{"formula": "Ba2ZrPbO6", "sg": "P4/mmm", "case": "at 8 GPa", "xc": "PBE", "atomic volume [A^3/atom]": 15}
{"formula": "trigonal CaH12O6I2", "sg": "P321", "case": "using the CaH12O6Br2 cell parameters", "xc": "AM05", "average electron effective mass [m₀]": 0.37}
{"formula": "trigonal AuAgSn2", "sg": "P3m1", "xc": "LAK", "atomic volume [A^3/atom]": 25}
{"formula": "TaNbC2", "sg": "P-6", "case": "-1% biaxial strain in the (10-10) plane", "xc": "PET-OMAD-S (machine-learned potential)", "E(ε) − E(0) [meV per atom]": 3.484, "⟨σ_∥⟩ (tension positive) [GPa]": -4.828}
{"formula": "La2Si2O7", "sg": "P21/m", "case": "+1.5% biaxial strain in the (001) plane", "xc": "r2SCAN+D3(BJ)-ATM", "calculated VBM–CBM gap [eV]": 5.5}
{"formula": "rhombohedral Fe2CO", "sg": "R-3m", "xc": "LDA", "formation energy per atom [eV/atom]": -0.4}
{"formula": "tetragonal Zn2PCl", "sg": "P-4m2", "xc": "SevenNet-0 (machine-learned potential)", "lowest zone-centre optic mode frequency (negative when imaginary) [cm-1]": -113.2}
{"formula": "trigonal ordered Sn0.375Ge0.375Si0.25", "sg": "P3m1", "xc": "r2SCAN+rVV10+SOC", "formation energy per atom [eV/atom]": 0.1}
{"formula": "tetragonal La2ScYO6", "sg": "P4/mmm", "xc": "PBEsol", "calculated minimum vertical band gap [eV]": 1.833}
{"formula": "rhombohedral Pb2ZrHfO6", "sg": "R3m", "xc": "PBE", "remark": "doubtful", "hole conductivity effective mass (directional harmonic mean) [m₀]": 0.931}
{"formula": "orthorhombic TiSn3O8", "sg": "C222", "xc": "SevenNet-l3i5 (machine-learned potential)", "atomic volume [A^3/atom]": 14}
{"formula": "rhombohedral MgCdZn3O5", "sg": "R3m", "xc": "PBEsol", "calculated minimum vertical band gap [eV]": 0.289}